PET-OMat-S (machine-learned potential) run on Ba2N2Br [C2/c] finished: min. optical phonon freq. at Γ (imag. as negative) = 58.28 cm⁻¹
r2SCAN meta-GGA run on AlB4N5 [I-4], biaxial ε_∥ = +4.5%, (001) plane finished: cell volume per atom = 7.1 Å³/atom
DFT (PBEsol) run on CoAgCu3 [R3m] (remark: without LO-TO splitting) finished: highest phonon wavenumber at q = 0 (without LO–TO splitting) = 260 cm⁻¹
evGW0@PBEsol run on SrPb2SnTe4 [P4/mmm] finished: computed band gap E_g = 0.71 eV
PET-OMAD-S (machine-learned potential) run on MgGeN2 [P3m1] finished: formation enthalpy = -0.49 eV/atom
HSEsol run on Pd2NiTi3Ge3 [Amm2] finished: average DOS within approximately ±0.4 eV of the Fermi level = 0.358 states/eV per atom, TiPdGe–TiNiGe mixing energy (P-62m endmembers as reference) = 1.415 meV/atom
HSEsol run on VGeSb [I4mm] finished: cell volume per atom = 16.2 Å³/atom
r2SCAN meta-GGA run on ilmenite-type ZnGeO3 [R-3], +1.2% biaxial strain in the (0001) plane finished: cell parameter a = 5.026 angstrom, cell length c = 13.73 angstrom, density ρ = 6.169 g/cm3, ⟨d_NN⟩ = 1.908 angstrom, d_min(Zn–first shell) = 2.003 angstrom, largest Zn–ligand distance in the first coordination shell = 2.003 angstrom; vs measured: ZnGeO3 (ilmenite type, high-pressure phase, R-3): a = 4.957, c = 13.86 Å
HSE06 hybrid DFT run on MgSbO2F [P2_1/m], ε_[001] = -2%, uniaxial finished: computed E_g^dir = 4.880 eV
TASK run on Y2GaInN4 [R3m], ε_[11-20] = +3.6%, uniaxial finished: computed band gap E_g = 1.55 eV
GAM run on TaAlPb2O6 [Fm-3m], 4.5 GPa finished: computed E_g^dir = 2.942 eV
SevenNet-0 (machine-learned potential) run on Al2Ga3TlSb6 [P3m1] finished: cell volume per atom = 31.5 Å³/atom